Computed values

a-Ga-Zn-O (cation ratio Ga:Zn = 2:1), Ga atom (neighbours O at 1.81, 1.88, 1.88 and 1.89 Å; nearest metal Ga at 2.88 Å; 2.05 Å from the defect) at an O vacancy (charge +1; the missing O was bonded to 2 Ga and 2 Zn; nearest metals Zn at 1.8 Å, Zn at 1.8 Å, Ga at 2.1 Å, Ga at 2.4 Å and Ga at 3.5 Å) by r2SCAN meta-GGA (remark: not checked against measurements; a learned potential made the glass; this method's Ga and In couplings were 30 to 70% too small in two measured radicals; the isotropic part lacks core polarization; this form is never the stable one in HSE06) -> isotropic ⁶⁹Ga hyperfine interaction A_iso 64.7 MHz, ⁶⁹Ga hyperfine tensor eigenvalue closest to zero 60.0 MHz, intermediate-magnitude ⁶⁹Ga A-tensor principal component 61.6 MHz, principal ⁶⁹Ga hyperfine coupling constant of largest magnitude 72.4 MHz